formula  case  functional  remark  E_seg(9→6), negative = favourable [eV]
Cl-covered Ge(001)-2×1  neutral C atom on Ge's site, 1.28 nm² cell  RPBE//r2SCAN+rVV10  r2SCAN+rVV10 missed its lab check  -0.03
clean Si(001)-(2×1)  neutral Bi atom on Si's site, 2.36 nm² cell  r2SCAN+rVV10  this method missed its lab check  -0.14